Computed values

HSE06+D3(BJ) predicts that PtTe in R-3m has a density of electronic states g(E) within roughly 0.4 eV on either side of the Fermi level of 0.360 states/eV per atom.
DFT-LDA predicts that a Pb-for-Na substitution (Pb<sub>Na</sub>) (site 1 of 2) in KNa<sub>2</sub>SbCl<sub>6</sub> in R3, #146 (1 out of 8) (remark: doubtful: the moment doesn't fit the electron count, so bands are partly filled on this k-mesh) has a cell spin magnetic moment of 0.804 Bohr magnetons and a maximum site-projected spin moment of 0.166 Bohr magnetons.